r2SCAN on r2SCAN+rVV10 geometries gives the reaction P=O + H2O → P(OH)-OH of one molecule with one P=O bond in borophosphosilicate glass with a 3:2:14 molar ratio of boron to phosphorus to silicon (model composition Si28B6P4O75) (at one 1.46 Å bond picked for a low product, with the attacked P bonded to 4 O, and the double bond's O to 1 P) (remark: the same calculation in r2SCAN+rVV10 missed its lab check on reaction energies; the glass is a bond-switching model; other bonds change too) an energy of reaction from the separated gas molecule and glass, negative when energetically favored of -0.64 eV.